{"formula": "tetragonal ordered In0.2Al0.8N(100)", "sg": "I-4", "case": "10.6-Å-thick slab", "xc": "DFT (PBEsol)", "ionization potential [eV]": 5.85}
{"formula": "trigonal Pd2TeSe6(11-20)", "sg": "P-31m", "case": "6.7-Å-thick slab", "xc": "hybrid DFT (HSE06)", "ionization potential [eV]": 5.41}
{"formula": "WTe2", "case": "isolated sheet", "xc": "HISS+SOC", "ionization potential [eV]": 4.75}
{"formula": "orthorhombic TlCNS(010)", "sg": "Pbcm", "case": "13.3-Å-thick slab", "xc": "hybrid DFT (HSE06)", "ionization potential [eV]": 6.16}
{"formula": "trigonal RhTeBr", "sg": "P3m1", "case": "isolated sheet, 2 ML", "xc": "DFT (r2SCAN)", "remark": "doubtful", "ionization potential [eV]": 4.72}
{"formula": "monoclinic MgCdHgTe3(010)", "sg": "Cm", "case": "9.2-Å-thick slab", "xc": "SCAN+rVV10", "ionization potential [eV]": 5.54}
{"formula": "In4AlN5", "sg": "Cm", "case": "(010) surface, 6.9 Å film", "xc": "hybrid DFT (HSE06)", "ionization potential [eV]": 5.75}
{"formula": "orthorhombic AlNbO4(010)", "sg": "P2_12_12", "case": "9.9-Å-thick slab", "xc": "SCAN", "ionization potential [eV]": 6.87}